CaPd3P (space group Aea2, orthorhombic), (100) slab, a half layer of Ca termination above Pd
functional: r2SCAN
isotropic surface stress f (tensile positive): 0.8 N/m

KMo6S8 (space group R-3, rhombohedral), (10-11) slab, a half layer of K termination above S
functional: r2SCAN
isotropic surface stress f (tensile positive): 0.2 N/m

Sc2SbSe (space group Pnma, orthorhombic), (101) slab, Se termination above Sc
functional: r2SCAN
isotropic surface stress f (tensile positive): 0.9 N/m

C10H8CdCl2N2 (space group Pban, orthorhombic), (021) slab, a half layer of H termination above 2 C
functional: r2SCAN+rVV10
isotropic surface stress f (tensile positive): 0.2 N/m

Hf2N2S (space group P-3m1, trigonal), (01-11) slab, N termination above Hf
functional: r2SCAN
isotropic surface stress f (tensile positive): 2.8 N/m

BaMnIrO6 (space group P312, trigonal), (0001) slab, a half layer of Ba termination above 3 O
functional: r2SCAN+U
isotropic surface stress f (tensile positive): -0.5 N/m

In2SiF6 (space group Fmmm, orthorhombic), (013) slab, In termination above F, F and SiF2
functional: r2SCAN+rVV10
isotropic surface stress f (tensile positive): 0.1 N/m

V3Sn (space group Cmcm, orthorhombic), (010) slab, VSn termination above 2 V
functional: r2SCAN
isotropic surface stress f (tensile positive): 2.0 N/m

ErAuAl (space group Pnma, orthorhombic), (001) slab, Er termination above Au
functional: r2SCAN
isotropic surface stress f (tensile positive): 2.1 N/m

half-Heusler MgAuSn, (100) slab, a half layer of Au termination above MgSn
functional: r2SCAN
isotropic surface stress f (tensile positive): 0.2 N/m

Cs2PoI6 (space group Fm-3m), (110) surface, ending in half a plane of I over Cs2PoI2
functional: r2SCAN+rVV10
isotropic surface stress f (tensile positive): 0.0 N/m

Co2AlB2 (space group Cmmm, orthorhombic), (110) slab, Co termination above B
functional: r2SCAN
isotropic surface stress f (tensile positive): 1.8 N/m